First-principles data

Formula  System  Theory  Remark  Binding energy relative to interstitial H 6.0 Å into amorphous InGaZnO4, bound positive, Fermi level at the amorphous InGaZnO4 valence band edge [eV]
Ga-site Cu with added H close to the a-SiO2/a-InGaZnO4 interface  2.8 Å into the amorphous InGaZnO4 from interface 1  HSE06  one site in one model; a broken-symmetry spin state; not checked against measurements  -0.36